First-principles data

Formula, Case, Method, Mean bond length from Hf to the ligand's carboxyl O [Å], Mean bond length from Hf to hydroxide [Å], Mean bond length from Hf to water [Å], Number of hydrogen bonds donated to the outer waters, Number of hydrogen bonds accepted from the outer waters
neutral complex [Hf(C5H9NO2)(OH)4(H2O)] in water, "octahedral, singlet, ligand bound by 1 carboxyl O, protonated at amine N; ligand, in any protonation state: L-prolinate", B3LYP-D4/C-PCM with 12 explicit outer waters, 2.244, 2.053, 2.325, 5, 6